Calculated properties

Within SCAN, a neutral native Ga interstitial in Ga$_{6}$As$_{5}$Sb (space group Pmm2) (24-atom cell) is found to have a computed gap between filled and empty levels of 0.000 eV.

As at the P position in In$_{2}$SrP$_{2}$ (space group R$\bar{3}$m) (1 in 14) was studied in vdW-DF3-opt1, where its computed gap between filled and empty levels equals 0.059 eV.

Sb at the Sn position in SnPbS$_{2}$ (space group R$\bar{3}$m) (1 in 7) was studied in GGA-PBEsol, where its computed gap between filled and empty levels equals 0.000 eV.

F at the S position (next to 3 Cr) in CrCuSrS$_{3}$ (space group P2$_{1}$/m) (16.7% F) was studied in r²SCAN+rVV10, where its computed gap between filled and empty levels equals 0.000 eV.

Within HSE, S at the As position (site 1 of 3) in Ga$_{4}$NAs$_{3}$ (space group Pm) (1 in 12) is found to have a computed gap between filled and empty levels of 0.000 eV.

Within HSE, the neutral Na vacancy in Tl$_{3}$NaBr$_{4}$ (space group Cmmm) (32-atom cell) is found to have a computed gap between filled and empty levels of 0.000 eV.

The neutral Sb vacancy (site 1 of 7) in GaIn$_{6}$Sb$_{7}$ (space group P1) (28-atom cell) was studied in HSE, where its computed gap between filled and empty levels equals 0.000 eV.

Within HSE, the neutral Ge vacancy (6-fold site) in ZnCdGeO$_{4}$ (space group Cm) (28-atom cell) is found to have a computed gap between filled and empty levels of 1.154 eV, a net spin moment of the cell of 4 μB and a largest spin moment on one atom of 0.833 μB.

Within SOGGA, Sn at the In position (site 1 of 3) in Ga$_{2}$In$_{5}$N$_{7}$ (space group I$\bar{4}$m2) (10% Sn) is found to have a computed gap between filled and empty levels of 0.000 eV.

Within GGA-PBEsol, In2Ga5PAs6 (space group Cm) is found to have a computed gap between filled and empty levels of 0.000 eV.

Hg$_{5}$CdTe$_{6}$ (space group P1) was studied in HSE, where its computed gap between filled and empty levels equals 0.124 eV.

Within HSE, Ge at the Pb position in pyrite-type lead(IV) oxide (space group Pa$\bar{3}$) (1 in 16) is found to have a computed gap between filled and empty levels of 0.000 eV.